Simulation summary

RPBE on r²SCAN geometries run on C1 Ti1 in Fm3̄m, Be diffusing by the vacancy mechanism, occupying the Ti lattice site, associated with a missing Ti atom (remark: not checked against measurements) finished: solute–vacancy binding enthalpy at 0 K (positive when the pair is bound) = 0.94 eV
PBEsol on r²SCAN geometries run on Ni2 Si1 in Pnma, Mg diffusing by the vacancy mechanism, substitutional on the Ni site, paired with a Ni vacancy, b < a < c setting (remark: not checked against measurements) finished: solute–vacancy binding enthalpy at 0 K (positive when the pair is bound) = 0.31 eV
PBEsol on r²SCAN geometries run on B2 Hf1 in P6/mmm, Y diffusing by the vacancy mechanism, occupying the Hf lattice site, associated with a missing Hf atom (remark: not checked against measurements; may not be converged with the cell's size) finished: solute–vacancy binding enthalpy at 0 K (positive when the pair is bound) = -0.19 eV
optB86b-vdW on r²SCAN geometries run on Ir1 O2 in P4₂/mnm, Pd diffusing by the vacancy mechanism, occupying the Ir lattice site, associated with a missing Ir atom (remark: not checked against measurements; a structure wasn't relaxed in its final electronic state) finished: solute–vacancy binding enthalpy at 0 K (positive when the pair is bound) = 0.06 eV
PBEsol on r²SCAN geometries run on Ru1 Ti1 in Pm3̄m, Ag diffusing by the vacancy mechanism, occupying the Ru lattice site, associated with a missing Ru atom (remark: not checked against measurements) finished: solute–vacancy binding enthalpy at 0 K (positive when the pair is bound) = 0.07 eV
r²SCAN run on TiSi in Pnma, Mo migration by the vacancy mechanism, on Ti's site, paired with a vacancy of Ti, axes b < c < a (remark: not checked against measurements) finished: solute–vacancy binding enthalpy at 0 K (positive when the pair is bound) = 0.27 eV
r²SCAN run on OsAl in Pm-3m, Ni migration by the vacancy mechanism, on Os's site, paired with a vacancy of Os (remark: not checked against measurements) finished: solute–vacancy binding enthalpy at 0 K (positive when the pair is bound) = 0.16 eV
r²SCAN run on Al1 Mo3 in Pm3̄n, Ni diffusing by the vacancy mechanism, occupying the Mo lattice site, associated with a missing Mo atom (remark: not checked against measurements) finished: solute–vacancy binding enthalpy at 0 K (positive when the pair is bound) = 0.52 eV
RPBE on r²SCAN geometries run on TiTaN2 in I41/amd, Sb migration by the vacancy mechanism, an ordered alloy, on N's site, paired with a vacancy of N (remark: not checked against measurements) finished: solute–vacancy binding enthalpy at 0 K (positive when the pair is bound) = 0.76 eV
RPBE on r²SCAN geometries run on C1 Ta2 in P3̄m1, Zr diffusing by the vacancy mechanism, occupying the Ta lattice site, associated with a missing Ta atom (remark: not checked against measurements) finished: solute–vacancy binding enthalpy at 0 K (positive when the pair is bound) = 0.33 eV
RPBE on r²SCAN geometries run on N1 Ta2 in P3̄1m, Ca diffusing by the vacancy mechanism, occupying the Ta lattice site, associated with a missing Ta atom (remark: not checked against measurements) finished: solute–vacancy binding enthalpy at 0 K (positive when the pair is bound) = 0.24 eV
r²SCAN run on N1 V1 in P6̄m2, Ga diffusing by the vacancy mechanism, occupying the V lattice site, associated with a missing V atom (remark: not checked against measurements; a structure wasn't relaxed in its final electronic state) finished: solute–vacancy binding enthalpy at 0 K (positive when the pair is bound) = 0.63 eV
PBEsol on r²SCAN geometries run on Al1 N1 Ti2 in P6₃/mmc, Ta diffusing by the vacancy mechanism, occupying the Al lattice site, associated with a missing Al atom (remark: not checked against measurements) finished: solute–vacancy binding enthalpy at 0 K (positive when the pair is bound) = 0.01 eV
r²SCAN run on MoN in Pnma, Pd migration by the vacancy mechanism, on Mo's site, paired with a vacancy of Mo, axes b < c < a (remark: not checked against measurements; the perfect host can distort, which makes this less sure; a structure wasn't relaxed in its final electronic state) finished: solute–vacancy binding enthalpy at 0 K (positive when the pair is bound) = 0.43 eV
RPBE on r²SCAN geometries run on Ni1 Si2 in Fm3̄m, Zn diffusing by the vacancy mechanism, occupying the Si lattice site, associated with a missing Si atom (remark: not checked against measurements) finished: solute–vacancy binding enthalpy at 0 K (positive when the pair is bound) = -0.17 eV
RPBE on r²SCAN geometries run on ZrN in Fm-3m, Be migration by the vacancy mechanism, on Zr's site, paired with a vacancy of Zr (remark: not checked against measurements) finished: solute–vacancy binding enthalpy at 0 K (positive when the pair is bound) = 0.36 eV
PBEsol on r²SCAN geometries run on Al1 Sc1 in Pm3̄m, Y diffusing by the vacancy mechanism, starting from an Y_Al–V_Al pair, whose minimum-energy arrangement puts Y on the Sc sublattice (remark: not checked against measurements; the host rearranges differently round the pair and the lone vacancy) finished: solute–vacancy binding enthalpy at 0 K (positive when the pair is bound) = 0.60 eV
PBEsol on r²SCAN geometries run on Al1 Ni1 in Pm3̄m, Y diffusing by the vacancy mechanism, occupying the Al lattice site, associated with a missing Al atom (remark: not checked against measurements; in the lowest pair an atom of Ni has filled the Al vacancy and left its own site empty) finished: solute–vacancy binding enthalpy at 0 K (positive when the pair is bound) = 0.83 eV
r²SCAN run on Ru1 Si1 in Pm3̄m, Be diffusing by the vacancy mechanism, occupying the Si lattice site, associated with a missing Si atom (remark: not checked against measurements; may not be converged with the cell's size) finished: solute–vacancy binding enthalpy at 0 K (positive when the pair is bound) = -0.32 eV
r²SCAN run on Mo1 P1 in P6̄m2, Cd diffusing by the vacancy mechanism, occupying the Mo lattice site, associated with a missing Mo atom (remark: not checked against measurements; a structure wasn't relaxed in its final electronic state) finished: solute–vacancy binding enthalpy at 0 K (positive when the pair is bound) = 0.33 eV
PBEsol on r²SCAN geometries run on Al3 Ru2 in I4/mmm, Pd diffusing by the vacancy mechanism, starting from an Pd_Al–V_Al pair, whose minimum-energy arrangement puts Pd on the Ru sublattice (remark: not checked against measurements; the host rearranges differently round the pair and the lone vacancy) finished: solute–vacancy binding enthalpy at 0 K (positive when the pair is bound) = 0.54 eV
PBEsol on r²SCAN geometries run on C1 N1 Ti2 in I4₁/amd, Pd diffusing by the vacancy mechanism, atomically ordered alloy, impurity substituting for titanium and paired with a vacant titanium site (remark: not checked against measurements) finished: solute–vacancy binding enthalpy at 0 K (positive when the pair is bound) = 0.25 eV
RPBE on r²SCAN geometries run on Al3 Ni2 in P3̄m1, Re diffusing by the vacancy mechanism, occupying the Ni lattice site, associated with a missing Ni atom (remark: not checked against measurements) finished: solute–vacancy binding enthalpy at 0 K (positive when the pair is bound) = 0.26 eV
PBEsol on r²SCAN geometries run on N1 V2 in P3̄1m, Ta diffusing by the vacancy mechanism, occupying the V lattice site, associated with a missing V atom (remark: not checked against measurements) finished: solute–vacancy binding enthalpy at 0 K (positive when the pair is bound) = 0.21 eV
optB86b-vdW on r²SCAN geometries run on Al1 Rh1 in Pm3̄m, Cd diffusing by the vacancy mechanism, occupying the Al lattice site, associated with a missing Al atom (remark: not checked against measurements) finished: solute–vacancy binding enthalpy at 0 K (positive when the pair is bound) = -0.05 eV
optB86b-vdW on r²SCAN geometries run on N1 Ta1 in P6̄m2, Rh diffusing by the vacancy mechanism, occupying the N lattice site, associated with a missing N atom (remark: not checked against measurements) finished: solute–vacancy binding enthalpy at 0 K (positive when the pair is bound) = 1.02 eV
RPBE on r²SCAN geometries run on Si2 Ti1 in Cmcm, Be diffusing by the vacancy mechanism, Si-site substitution plus Si vacancy, a < c < b cell convention (remark: not checked against measurements) finished: solute–vacancy binding enthalpy at 0 K (positive when the pair is bound) = -0.19 eV
PBEsol on r²SCAN geometries run on Nb1 Si2 in P6₂22, Al diffusing by the vacancy mechanism, occupying the Si lattice site, associated with a missing Si atom (remark: not checked against measurements) finished: solute–vacancy binding enthalpy at 0 K (positive when the pair is bound) = 0.01 eV
r²SCAN run on Ni3Si in Pm-3m, Bi migration by the vacancy mechanism, starting from Bi on Ni's site and a vacancy of Ni, whose lowest pair has Bi moved to Si's site (remark: not checked against measurements; the host rearranges differently round the pair and the lone vacancy) finished: solute–vacancy binding enthalpy at 0 K (positive when the pair is bound) = 1.90 eV
r²SCAN run on Si2 Zr1 in Cmcm, Ru diffusing by the vacancy mechanism, Zr-site substitution with a V_Zr partner, c < a < b setting (remark: not checked against measurements) finished: solute–vacancy binding enthalpy at 0 K (positive when the pair is bound) = 0.17 eV
r²SCAN run on Al1 C1 Ti2 in P6₃/mmc, W diffusing by the vacancy mechanism, starting from an W_Al–V_Al pair, whose minimum-energy arrangement puts W on the Ti sublattice (remark: not checked against measurements; the host rearranges differently round the pair and the lone vacancy) finished: solute–vacancy binding enthalpy at 0 K (positive when the pair is bound) = 0.53 eV
PBEsol on r²SCAN geometries run on C1 W1 in P6̄m2, Au diffusing by the vacancy mechanism, occupying the C lattice site, associated with a missing C atom (remark: not checked against measurements; the host rearranges differently round the pair and the lone vacancy) finished: solute–vacancy binding enthalpy at 0 K (positive when the pair is bound) = 0.84 eV